DFT results

crystal, space group, case, theory, remark, result
Hg4SSe2Te, "P3m1, no. 156", -, HSE, -, calculated VBM–CBM gap 0.0 eV
NiCo3, "Pm-3m, no. 221", -, r²SCAN, without LO-TO splitting, maximum zone-center phonon frequency (no LO-TO splitting) 261 cm⁻¹
LiRh2Ga, Fm-3m, on the lattice of LiRh2Al, r²SCAN, -, "near-Fermi-level density of states (DOS, window half-width ≈ 0.2 eV) 0.613 states/eV per atom; mean Fermi speed 5.978 10⁵ m/s"
Ti4C, I41/amd, -, GGA-PBEsol, -, formation energy from the elements -0.3 eV per atom
Ca3SnF2, Cmcm, +0.8% biaxial strain in the (001) plane, r²SCAN, -, low-frequency dielectric constant 22
Al4InSb3As2, "R3m, no. 160", -, r²SCAN, -, formation energy from the elements -0.3 eV per atom
Fe2Sr2OS2H2, "I4/mmm, no. 139", -, MACE-MPA-0 (machine-learned potential), -, cell volume per atom 17 Å3/atom
Au2Ni4MnMgN2, "I4/mmm, no. 139", "-3% biaxial strain in the (100) plane, other dimensions held", GGA-PBEsol, not the ground state, calculated VBM–CBM gap 0.0 eV
Sb2Se2Te, "R3m, no. 160", "-3% uniaxial strain along [0001], other dimensions held", r2SCANh, -, calculated minimum direct band gap 0.572 eV
Heusler GaCo2Hf, -, -1% uniaxial strain along [111], MACE-MPA-0 (machine-learned potential), -, "ΔE vs. the undeformed cell 1.278 meV atom⁻¹; σ (uniaxial, tension positive) -3.081 GPa"
PtSrO3, "Imma, no. 74", +2% biaxial strain in the (100) plane, HSE, -, maximum first-shell bond length around platinum 2.067 angstrom; εzz (z normal to the (100) plane) -1.588 %
W5Ta4, "P-3m1, no. 164", -, MACE-MPA-0 (machine-learned potential), -, cell volume per atom 17 Å3/atom
Ruddlesden-Popper Zn2K3F7, -, -, GGA-PBEsol, -, low-frequency dielectric constant 9
Ag2Au2ZrScMg2, "P-4m2, no. 115", -, rSCAN, doubtful: it includes the strain energy of another functional's geometry, formation energy from the elements -0.5 eV per atom
B2AsSb, "P-4m2, no. 115", -1.5% uniaxial strain along [001], HSE, -, calculated minimum direct band gap 1.374 eV
PdRb2SeS, "C2/m, no. 12", -, GGA-PBEsol, -, "speed of sound (shear waves, polycrystal) 1.810 km/s; elastic-constant Debye temperature TD 200.1 K"
AgTiZr, "I4mm, no. 107", "+2% uniaxial strain along [100], other dimensions held", HSE, -, calculated VBM–CBM gap 0.0 eV
Zr3Mo, Immm, -, r²SCAN, -, cell volume per atom 21 Å3/atom
CaNi3Al2, P6/mmm, -, GGA-PBEsol, doubtful, "near-Fermi-level density of states (DOS, window half-width ≈ 0.2 eV) 0.395 states/eV per atom"
BaGeP, "P-6m2, no. 187", -, HSE, -, cell volume per atom 27 Å3/atom
Cu2B2STe2Se, "C2, no. 5", -, GGA-PBEsol, doubtful, mean electronic dielectric constant ε∞ 11.22; mean long-wavelength refractive index 3.350
CaSrBa2, "Cmmm, no. 65", -, HSE, doubtful: it includes the strain energy of another functional's geometry, formation energy from the elements 0.0 eV per atom
PbSi4GeC4, Cm, -, N12, -, formation energy from the elements 0.4 eV per atom
PdFeZr4, "P4/mmm, no. 123", -, r²SCAN, -, lowest zone-centre optic mode frequency (negative when imaginary) 50.28 cm⁻¹